First-principles data

Rh (111) contact to CaGa4O7 (100) by r2SCAN+rVV10 with HSE06 band edges (remark: this method failed a lab check: a barrier's change between two metals on one substrate) -> Ec − EF at the interface 1.87 eV, EF − Ev at the interface 2.61 eV
TiAl3 (112) contact to Ta2O5 (100) by r2SCAN+rVV10 with HSE06 band edges (remark: this method failed a lab check: a barrier's change between two metals on one substrate) -> Ec − EF at the interface 0.34 eV, EF − Ev at the interface 4.34 eV
CuZn (110) on top of HfO2 (100) (polar orthorhombic hafnia structure) by r2SCAN+rVV10 with HSE06 band edges -> Ec − EF at the interface 1.73 eV
4H-SiC channel with an a-AlNdO3 dielectric by r2SCAN with hybrid band edges (remark: a learned potential made the glass; this method failed a lab check: barrier for electrons; 4f levels left out) -> CBO (barrier for electrons) 0.824 eV
Mo2GaC (0001) contact to monoclinic HfZrO4 (001) [ferroelectric hafnia (100)] by r2SCAN+rVV10 with HSE06 band edges (remark: this method failed a lab check: a barrier's change between two metals on one substrate) -> Ec − EF at the interface 1.76 eV, EF − Ev at the interface 3.96 eV
Fe3Si (111) contact to Ga2Te5 (100) by r2SCAN+rVV10 with HSE06 band edges (remark: this method failed a lab check: a barrier's change between two metals on one substrate) -> Ec − EF at the interface 0.47 eV, EF − Ev at the interface 1.02 eV
TiSi2 (021) [Cmcm] contact to LaCrO3 (001) by r2SCAN+rVV10 with HSE06 band edges (remark: this method failed a lab check: a barrier's change between two metals on one substrate) -> Ec − EF at the interface 1.87 eV, EF − Ev at the interface 2.54 eV
Yb3Si5/GaAs (110) stack by r2SCAN with HSE06 band edges (remark: this method failed a lab check: a barrier's change between two contacts on one III–V crystal; this method failed a lab check: a barrier's change between two nitrides or other such compounds on Si or Ge) -> Ec − EF at the interface 0.49 eV, EF − Ev at the interface 0.73 eV
TaN/BeTe (110) stack by r2SCAN with HSE06 band edges (remark: this method failed a lab check: a barrier's change between two contacts on one III–V crystal; this method failed a lab check: a barrier's change between two nitrides or other such compounds on Si or Ge) -> Ec − EF at the interface 1.99 eV, EF − Ev at the interface 0.42 eV
CoAl (110) contact to WS2 (0001) by r2SCAN+rVV10 with HSE06 band edges (remark: this method failed a lab check: a barrier's change between two metals on one substrate) -> Ec − EF at the interface 0.65 eV, EF − Ev at the interface 0.85 eV
GaN channel with an a-SiO0.8N0.8 dielectric by r2SCAN with hybrid band edges (remark: a learned potential made the glass; this method failed a lab check: barrier for electrons) -> CBO (barrier for electrons) 3.213 eV
Tl/ZnO (000-1) stack by r2SCAN with HSE06 band edges (remark: this method failed its lab check) -> Ec − EF at the interface 0.84 eV, EF − Ev at the interface 1.66 eV
Zr (10-10) contact to Zn2SnO4 (101) [spinel (111)] by r2SCAN+rVV10 with HSE06 band edges (remark: this method failed a lab check: a barrier's change between two metals on one substrate) -> Ec − EF at the interface -0.50 eV, EF − Ev at the interface 3.31 eV
TiRh3/InGaP2 (110) stack by r2SCAN with HSE06 band edges (remark: this method failed its lab check) -> Ec − EF at the interface 0.84 eV, EF − Ev at the interface 0.90 eV
Sr (001) on top of La2SiO5 (−101) (X1 oxyorthosilicate type) by r2SCAN+rVV10 with HSE06 band edges -> Ec − EF at the interface 1.35 eV
ScSn2/ZnSe (001) stack by r2SCAN with HSE06 band edges (remark: this method failed its lab check) -> Ec − EF at the interface 0.64 eV, EF − Ev at the interface 1.65 eV
P-3m1 ZrTe2(0001) on F-43m LiZnP(110) by r2SCAN+rVV10 with HSE06 band edges (remark: this method failed a lab check: a barrier's change between two metals on one substrate) -> Ec − EF at the interface 1.69 eV, EF − Ev at the interface 0.16 eV
Sm (0001) contact to LiTaO3 (11-20) by r2SCAN+rVV10 with HSE06 band edges (remark: this method failed a lab check: a barrier's change between two metals on one substrate; 4f levels left out) -> Ec − EF at the interface 0.54 eV, EF − Ev at the interface 4.70 eV
I4/m Ti5Se4(110) on P2/c ScTaO4(010) by r2SCAN+rVV10 with HSE06 band edges (remark: this method failed a lab check: a barrier's change between two metals on one substrate) -> Ec − EF at the interface 1.22 eV, EF − Ev at the interface 4.58 eV
Ag (111) contact to Si2CN4 (100) by r2SCAN+rVV10 with HSE06 band edges (remark: this method failed a lab check: a barrier's change between two metals on one substrate) -> Ec − EF at the interface 3.54 eV, EF − Ev at the interface 2.23 eV
Ta2AlC (0001) contact to BeO (0001)A by r2SCAN+rVV10 with HSE06 band edges (remark: this method failed a lab check: a barrier's change between two metals on one substrate) -> Ec − EF at the interface 4.29 eV, EF − Ev at the interface 5.30 eV
CoSi (100) contact to CaO (100) by r2SCAN+rVV10 with HSE06 band edges (remark: this method failed a lab check: a barrier's change between two metals on one substrate) -> Ec − EF at the interface 2.05 eV, EF − Ev at the interface 3.26 eV
NbC/Ga2AsSb (110) stack by r2SCAN with HSE06 band edges (remark: this method failed a lab check: a barrier's change between two contacts on one III–V crystal; this method failed a lab check: a barrier's change between two nitrides or other such compounds on Si or Ge) -> Ec − EF at the interface 0.07 eV, EF − Ev at the interface 0.34 eV
Fd-3m LaPt2(111) on Pmn21 Te2SO7(110) by r2SCAN+rVV10 with HSE06 band edges (remark: this method failed a lab check: a barrier's change between two metals on one substrate) -> Ec − EF at the interface 0.78 eV, EF − Ev at the interface 4.04 eV